Compound; Symmetry; System; Functional; Remark; Result; lab value
CO₅Ti₄; #12; -; PBEsol; -; "shear modulus 85 GPa; elastic modulus 213 GPa"; -
CaO₃Te; #148; -; r2SCAN; -; "a-axis lattice thermal conductivity at 300 K (r2SCAN, phonon BTE) 1.72 W m-1 K-1; BTE-calculated b-direction phonon thermal conductivity κ_ph at 300 K in r2SCAN 1.72 W m-1 K-1; c-axis lattice thermal conductivity at 300 K from the Boltzmann transport equation with r2SCAN 2.01 W m-1 K-1; mean free path above which phonons carry half of the heat at 300 K (Boltzmann transport, r²SCAN) 26.3 nm; isotope-pure κ_ph at T = 300 K, averaged over directions (BTE, r2SCAN) 1.82 W m-1 K-1; r2SCAN BTE 4ph share of heat-carrying phonon scattering at T = 300 K 14.6 %"; -
zinc-blende CdTe; F-43m; -; r2SCAN; -; computed energy gap 1.16 eV; band gap 1.44 eV (β, 300 K)
Al₃Cu₃Se₈Si; #81; -; HSE06; -; "computed smallest direct band-gap energy E_g,dir 2.60 eV; volumetric mass density 4.56 g/cm³; energy relative to competing phases 12 meV atom⁻¹"; -
Ag₂BGaSe₄; #82; temperature: 600, bands: hse06, carriers: holes, doping: 19; perturbation theory (r²SCAN); -; ε_∞ (AMSET input) 8.0; -
CNZr₄; #74; -; r2SCAN; -; "shear modulus 54 GPa; elastic modulus 143 GPa"; -
ordered AgIn₀.₅Ga₀.₅Se₂; #82; -; AMSET without the carriers' screening of phonons (r²SCAN's bands fitted to HSE06's, with spin-orbit coupling); -; "μ_p at 900 K from AMSET 7 cm²/(V s); peak thermoelectric power factor (PF) for holes calculated with AMSET at 900 K 10.8 μW/(cm K²); AMSET-predicted Seebeck coefficient α at n_h = 10¹⁹ cm⁻³ and T = 900 K 478 uV/K; peak p-type ZT at 900 K with an assumed lattice thermal conductivity 0.66; AMSET hole mobility along the second-best axis at 900 K 7 cm²/(V s); hole POP scattering rate at 900 K (undoped crystal) 212.8 per ps"; -
N₃Sc₂Zr; #71; -; r²SCAN+rVV10; -; "shear modulus 179 GPa; elastic modulus 429 GPa"; -
Al₄Fe₃Mn₂; #139; -; r²SCAN, Reuss's bound at 300 K; -; Reuss bulk modulus K_R at 300 K (r2SCAN) 113.2 GPa; -
NY₃Zn; #221; -; r2SCAN; -; mean atomic volume 21.6 Å³ per atom; -
Mg8V5O16; Cm; -; r²SCAN+U with independent particles and r²SCAN+U's gap, at long wavelengths; -; "zero-frequency birefringence at the independent-particle level 0.808; n(0) (IPA) 2.39"; -
MgMnCr4O8; F-43m; -; HSE06, on the structure from r²SCAN+U; -; high-frequency relative permittivity 4.23; -
InTi₂W; #123; -; r2SCAN; -; total magnetic moment per atom 0.00 Bohr magnetons per atom; -
Cr₃Mg₂S₈Y; #166; temperature: 300; PBEsol; -; "4ph share of the total scattering rate of heat-carrying phonons in a PBEsol phonon BTE calculation at 300 K 8.6 %; phonon mean free path at 50% cumulative lattice thermal conductivity at 300 K (BTE, PBEsol) 81.7 nm"; -
HfO₄Sr₂; #138; -; r2SCAN; -; "volumetric mass density 6.51 g/cm³; energy relative to competing phases 11 meV atom⁻¹; cohesive energy 6.49 eV atom⁻¹"; -
AlNaO₂; #33; -; r²SCAN+rVV10; -; "a-axis lattice thermal conductivity at 300 K (r2SCAN, phonon BTE) 7.75 W m-1 K-1; BTE-calculated b-direction phonon thermal conductivity κ_ph at 300 K in r2SCAN 11.38 W m-1 K-1; c-axis lattice thermal conductivity at 300 K from the Boltzmann transport equation with r2SCAN 8.99 W m-1 K-1; mean free path above which phonons carry half of the heat at 300 K (Boltzmann transport, r²SCAN) 60.0 nm; isotope-pure κ_ph at T = 300 K, averaged over directions (BTE, r2SCAN) 9.39 W m-1 K-1; r2SCAN BTE 4ph share of heat-carrying phonon scattering at T = 300 K 7.8 %"; -
IrMgY₄; #216; -; r2SCAN; -; "shear modulus 23 GPa; elastic modulus 61 GPa"; -
AuMg₆; #63; -; r2SCAN; -; total magnetic moment per atom 0.00 Bohr magnetons per atom; -
CrMg₂S₈Sc₃; #166; -; r2SCAN; -; "volumetric mass density 2.79 g/cm³; energy relative to competing phases 21 meV atom⁻¹; cohesive energy 4.88 eV atom⁻¹"; -
tetragonal AsCu₃S₄; -; (1 0 2)-oriented surface; r2SCAN; -; work function φ 5.54 eV; -
Cu₂S₄SnTl₂; #72; -; r2SCAN; -; ΔH_f -0.41 eV atom⁻¹; -
Bi₃ScSe₆; #11; -; r²SCAN+rVV10; -; lattice contribution to the thermal conductivity at 300 K, maximized over direction (Boltzmann equation, r2SCAN functional) 0.94 W m-1 K-1; -
HoNbO₆Sr₂; #87; -; G0W0 with the Bethe-Salpeter equation (from r²SCAN); 4f levels left out; "computed optical bandgap at the G0W0/BSE level 4.48 eV; lowest direct excitonic transition energy from G₀W₀ and the Bethe–Salpeter equation 4.48 eV; computed exciton binding energy included in the optical gap 0.89 eV"; -
AgInSnS4; Imma; -; Boltzmann equation in r²SCAN; -; "Wigner coherence term as a fraction of the total lattice thermal conductivity at 300 K (r2SCAN, Boltzmann transport) 9.22 %; max-to-min anisotropy ratio of the phonon thermal conductivity at 300 K from r²SCAN BTE calculations 1.26; 300 K lattice thermal conductivity (LTC) in the lowest-κ direction from r2SCAN Boltzmann transport calculations 1.95 W m-1 K-1; mean fractional phonon linewidth at T = 300 K from r²SCAN Boltzmann transport calculations 3.05 %; lattice thermal conductivity (κ_xx + κ_yy + κ_zz)/3 at 300 K (r2SCAN, BTE) 2.26 W m-1 K-1"; -
ordered Hf₀.₂₅Zr₀.₇₅O₂; #121; (1 0 5)-oriented surface; r2SCAN; -; γ_surf 1.47 J/m2; -
LaMoO₄; #15; -; r²SCANh; -; computed energy gap 1.08 eV; -
Ga₂Se₅; #12; -; HSE06 with spin-orbit coupling where it matters, at 300 K; -; hole density-of-states effective mass (HSE06) 1.51 m_e; -
AsMgPSn; #9; -; r2SCAN; -; total magnetic moment per atom 0.00 Bohr magnetons per atom; -
Gd₂Hf₂O₇; #227; -; r2SCAN; -; incompressibility 182 GPa; -
Rb2SnO2; P212121; -; HSE06; -; computed smallest direct band-gap energy E_g,dir 3.08 eV; -
BaCrTeO6; C2; -; r2SCAN; -; min. optical phonon freq. (Γ point) 91 cm^-1; -
In₂Mg₂Te₅; #164; -; r²SCAN+rVV10; -; "volumetric mass density 5.23 g/cm³; energy relative to competing phases 21 meV atom⁻¹; cohesive energy 3.04 eV atom⁻¹"; -